| Crystal | Symmetry | Functional | Result |
|---|---|---|---|
| monoclinic Na$_{5}$AtBr$_{4}$ | C2/m | r2SCAN+rVV10 | E$_{f}$ -1.68 eV/atom |
| YCuSnSe3 | Cmcm | DFT (r2SCAN) | hole effective mass along [100] 0.62 m_e; hole eff. mass (b direction) 0.99 m_e; effective mass of holes in the c direction 2.9 m_e |
| tetragonal La$_{2}$PdN$_{2}$ (lanthanum palladium nitride) | I4/mmm | DFT (r2SCAN) | E$_{f}$ -1.35 eV/atom |
| orthorhombic intermetallic Ti$_{3}$Al$_{2}$Sn | Cmmm | DFT (r2SCAN) | intraband plasma frequency 3.45 eV; root-mean-square Fermi velocity 3.81 ×10⁵ m/s; bulk resistivity × electron mean free path 17.0 ×10⁻¹⁶ Ω m²; minimum plasma frequency 2.70 eV; Drude plasma energy (maximum over directions) 3.88 eV; electrical resistivity times electron mean free path (ρ·λ) for transport along the best axis 13.4 ×10⁻¹⁶ Ω m² |
| rhombohedral intermetallic Mg$_{4}$Pt$_{2}$Cu | R$\bar{3}$m | DFT (r2SCAN) | bandgap calculated with spin–orbit coupling (SOC) 0.00 eV |
| hexagonal intermetallic Sc$_{3}$Pt$_{2}$Ga$_{3}$ | P$\bar{6}$2m | DFT (r2SCAN) | elastic shear modulus 42.6 GPa; Young's modulus E 113 GPa; Poisson's ratio ν 0.33; density 8.38 g/cm³; bulk modulus under hydrostatic loading 108 GPa; elastic anisotropy index Aᵁ 0.95 |
| orthorhombic ZnBeSe$_{2}$ (zinc beryllium selenide) | Pmc2$_{1}$ | DFT (r2SCAN) | C44 34.4 GPa; C55 33.5 GPa; C66 38.3 GPa |
| orthorhombic intermetallic ScMgGaSn | Pmmm | DFT (r2SCAN) | N(E$_{F}$) with SOC 0.40 per eV per atom |